Simulation summary

[r2SCAN ΔSCF on r2SCAN+rVV10 geometries] hydroxylated (1̄11) surface of monoclinic HfO₂ with 2.3 terminal and 2.3 bridging OH groups per nm², Cl atom (bonded to Si; accepting an H bond from O) of intact adsorbed SiMeCl3, surface coverage 0.76 nm⁻² (remark: its lab check passed, but had no case like this; at best metastable, as a reacted form is lower): core-level Cl 2p3/2 binding energy (from the vacuum level of the adsorbate-free surface, calibrated to one measured line) = 204.05 eV